First-principles data

Calculations on Si on N's site in wurtzite GaN (P63mc) with DD-RSH-CAM yield an off-centre displacement of the Si atom at charge +3 of 1.81 Å.
With DD-RSH-CAM, we obtain for Si at the Zn position (Si_Zn) in zinc telluride an off-centre displacement of the Si atom at charge -2 of 1.23 Å.